DFT results

At the HSE06+BSE level, Hf₂PbCaO₆ [Imm2, orthorhombic] shows a n(589 nm) with excitonic effects of 2.404.
According to G0W0+BSE, ordered Sr₀.₅Ca₀.₅AlSiO₄F [C2, monoclinic] has a n(589 nm) with excitonic effects of 1.700.
At the HSE06+BSE level, HfSi₂GeO₈ [Cmmm, orthorhombic] shows a n(589 nm) with excitonic effects of 1.957.
According to HSE06+BSE, Zn₃BeS₄ [P-43m, cubic] has a n(589 nm) with excitonic effects of 2.548.